First-principles data

formula	space group	case	functional	remark	result
α-cristobalite SiO2(101) at a coverage of 4.9 NH2 nm⁻²	-	band of the Si-N stretch of NH2 bonded to Si (mixed with the motion of the slab's own bonds; rock of NH2 bonded to Si; 2 modes per cell) at the reacting site before the step N-H* + HfCl4 → N-HfCl3* + HCl, supercell cross-section 1.6 nm²	r²SCAN+rVV10	such values missed their lab check in r2SCAN+rVV10; one of several forms of this termination	harmonic wave number of the lowest-energy mode in the band 871 cm⁻¹; harmonic frequency ω of the band's highest-frequency mode 899 cm⁻¹; harmonic frequency (E ⊥ surface) 899 cm⁻¹; ν̃_harm for in-plane polarised light 876 cm⁻¹
a-InZnO (In:Zn = 5:1)	-	In atom (bonded to 5 O; to 6 O without the defect; 2.96 Å from the defect) at an O vacancy holding one H (charge +1; as H on metal; the missing O was bonded to 4 In; nearest metals In at 2.0 Å, In at 2.2 Å, In at 2.8 Å, In at 3.0 Å and In at 3.6 Å)	r²SCAN	such values missed their lab check, which had only other elements; a learned potential made the glass; the sign means little, as η is near 1	¹¹⁵In NQCC (C_Q) 373 MHz; quadrupolar asymmetry 0.94
clean surface of InGaZnO4 in the amorphous phase	-	C atom (in C4H10Al; bonded to 3 H and C; C-C 1.54 Å) of reacted AlEt3 (split into C4H10Al (on O) and C2H5 (on Ga)), coverage = 0.86/nm2	HSE06 ΔSCF on r²SCAN+rVV10 geometries	its lab check passed, but had no case like this; one small patch, and a learned potential made the glass; other products may be lower	EB(C 1s) (adsorbate-free surface E_vac = 0, calibrated to one experimental line) 290.32 eV
a-InZnO (In:Zn = 1:1)	-	H atom (neighbours Zn at 1.66 Å (which has 3 O), In at 1.88 Å (5 O); nearest O at 2.62 and 2.81 Å) at interstitial H (charge -1; as H on metal; nearest metals Zn at 1.7 Å, In at 1.9 Å, Zn at 2.5 Å, Zn at 3.2 Å and In at 3.3 Å)	LAK on r²SCAN geometries	such values missed their lab check, which had only other elements; a learned potential made the glass; usually not the lowest form at this charge	quadrupolar coupling C_Q(²H) 0.068 MHz; quadrupolar asymmetry 0.21
one Br atom on free-standing monolayer h-BN with a four-atom hole (one N and its three neighbours) whose 6 rim atoms are replaced by O	-	-	r²SCAN+rVV10	the atom probably desorbs more easily than it passes	zero-point correction to the barrier to pass through the sheet from where it lands 0.01 eV
WSi2	I4/mmm	Co migration by the vacancy mechanism, on W's site, paired with a vacancy of W	RPBE on r²SCAN geometries	not checked against measurements; may not be converged with the cell's size	binding energy of the solute–vacancy pair (positive values mean binding) 0.24 eV
dissociation of AlCl2(OCH2CF3) into AlCl(OCH2CF3) and Cl in the gas phase	-	-	r²SCAN-D4//ωB97X-D3(BJ)	not checked against measurements	bond dissociation energy D_0 5.05 eV
HF-induced splitting of the Si–N bond in a water-solvated silicon nitride cluster (SiF3-NH2)	-	associative attack at 1 molar etchant, with 3 more water molecules included explicitly	PBE0-D3(BJ)/SMD//B3LYP-D4	this method missed its lab check	Gibbs energy of the fourth transition state relative to the separated reactants (Si-N breaks and 3 H transfers, 25 °C) 1.1 kJ/mol; G_rel of the product complex (25 °C, reference: infinitely separated reactants) -89.8 kJ/mol
gaseous RuO2(OH)2⁻	-	doublet, anion of: dihydroxodioxoruthenium	ωB97X-D3(BJ)	-	lowest integrated spin density on one hydroxyl ligand (Hirshfeld partitioning) 0.00; maximum Hirshfeld spin population on a single hydroxo ligand 0.01
carbon	Fd-3m, cubic	substitutional Ir (IrC), ground-state structure at each charge state q	DD-r²SCAN	-	trace of the relaxation volume tensor for q = -1, EF at the VBM 14.3 Å³; relaxation volume for q = -1, EF at the CBM 13.4 Å³; formation energy shift per percent of tensile biaxial (001) strain, q = -1, at EF = EV -749 meV/%; strain derivative of the defect formation energy for uniaxial stress along [110] (tensile strain positive), charge state -1, EF at the VBM, minimum over defect orientations -425 meV/%; maximum strain derivative of the defect formation energy over orientations, uniaxial tension along [110], charge state -1, Fermi level at the VBM -316 meV/%
PSG with a 1:8 P:Si atomic ratio (modeled as Si32P4O74)	-	reaction Si-O + H2 → Si-H + H-O of one molecule with one Si-O bond, attack on Si bonded to 4 O, cleaving one typical 1.62 Å bond to O that bridges 2 Si at 137°	r²SCAN+rVV10	barely checked against measurements; the glass is a bond-switching model; probably about 0.2 eV too low, to judge by coupled cluster on molecules	transition-state energy relative to the gas-phase molecule and pristine glass 2.67 eV; barrier height from the molecule's lowest-energy configuration adjacent to the bond 2.63 eV
bixbyite indium oxide	Ia-3, cubic	N substituting for O (NO), charge +3, spin 1, about C1 symmetry, nucleus: In with 5 O at 2.09 to 2.17 Å, 2.58 Å from the atom with the most spin	HSE	the isotropic part lacks core polarization	isotropic hyperfine coupling constant a_iso for ¹¹⁵In -31.5 MHz; axial component of the ¹¹⁵In hyperfine tensor, (A∥ − a_iso)/2 4.60 MHz